First-principles data

Calculations on V54S (space group P4/mmm) (no spin) with DFT (r2SCAN) yield a calculated energy gap of 0.00 eV.